Q: What does PBEsol+DMFT give for La2TiNbGe2 (P-4m2, No. 115) ((001) plane strained biaxially by +2%, remaining dimensions unchanged)?
A: The calculated VBM–CBM gap is 0.00 eV.

Q: What does DFT-PBEsol give for AgAl7 (P2/m, No. 10)?
A: The calculated VBM–CBM gap is 0.00 eV.

Task: estimate the DFT-r2SCAN result for Mg2WCu3 (P4/mmm) (on the lattice of Mg2WRh3).
Answer: calculated VBM–CBM gap 0.00 eV

Q: What does DFT-HSE06 give for Li2CdSnTe2Se2 (Fmm2, No. 42)?
A: The calculated VBM–CBM gap is 1.47 eV.

Task: estimate the DFT-PBEsol result for Na4ZnAs2 (R-3m, No. 166).
Answer: calculated VBM–CBM gap 0.52 eV

Task: estimate the DFT-HSE06 result for BAl3N3Sb (P3m1).
Answer: calculated VBM–CBM gap 0.00 eV

Q: What does DFT-r2SCAN give for PtAu5 (Cmmm, No. 65) (-2.4% (100) biaxial strain)?
A: The calculated VBM–CBM gap is 0.00 eV.

Task: estimate the DFT-HSE06 result for Li3O (P-31m) (on the lattice of Ag3O).
Answer: calculated VBM–CBM gap 0.00 eV